Ba8RhAu4 [No. 166] by r²SCAN -> product of resistivity and electron mean free path along the least favourable axis 44.7 ×10⁻¹⁶ Ω m², current spin polarization 34 %
Ti2Rh5Ge [No. 55] by r²SCAN -> product of resistivity and electron mean free path along the least favourable axis 40.3 ×10⁻¹⁶ Ω m²